Simulation summary

## amorphous HfO2 with 6.7 OH per nm², tetraisopropoxohafnium adsorbed on a full inhibitor layer of (dimethylamino)trimethylsilane (bound by SiMe3(NMe2) + H* → SiC3H9* + C2H7N; 2.5 per nm²), less one molecule per cell,, 1.19 nm² cell
transition-state theory on optB88-vdW//r²SCAN+rVV10 results
remark: not checked against measurements; one patch of a glass that a learned potential made; with estimated vibrations
Arrhenius desorption activation energy of the intact molecule at 250 °C: 1.48 eV
log10 of the first-order rate constant for molecular desorption in s⁻¹ at 150 °C: 2.2
log10 of the first-order rate constant for molecular desorption in s⁻¹ at 250 °C: 5.6
log10 of the first-order rate constant for molecular desorption in s⁻¹ at 350 °C: 7.9